First-principles data

C15 HfMo2; r²SCAN; density of states within about 0.4 eV of the Fermi level 0.527 states/eV per atom
Ru3Ga (P6_3/mmc), neutral ruthenium antisite on the gallium site (RuGa), 24-site supercell; PBEsol; density of states within about 0.4 eV of the Fermi level 1.222 states/eV per atom
TaWMo3P5 (P3m1); PBE; density of states within about 0.4 eV of the Fermi level 0.392 states/eV per atom
ZrVCoSi2 (I-4m2), Ge substituting for Si, 25% Ge; LDA; density of states within about 0.4 eV of the Fermi level 0.976 states/eV per atom; spin polarisation near the Fermi level 11.74 %; net spin moment of the cell 3.109 μB; largest spin moment on one atom 0.808 μB
Li3Au (Fm-3m), neutral lithium antisite on the gold site (LiAu), 32-site supercell; PBE; density of states within about 0.4 eV of the Fermi level 0.345 states/eV per atom
Ti2AlN (P6_3/mmc), tin dopant on a titanium site (SnTi), 1 out of 16; RPBE; density of states within about 0.4 eV of the Fermi level 0.435 states/eV per atom
TiIr3O8 (P2/m), neutral O vacancy (site 2 of 4), 24-atom cell; PBE; density of states within about 0.4 eV of the Fermi level 0.447 states/eV per atom
Pt3TeS3Se2 (Cm), neutral sulfur antisite on the selenium site (SSe) (site 1 of 2), 27-site supercell; PBE (remark: doubtful); density of states within about 0.4 eV of the Fermi level 0.231 states/eV per atom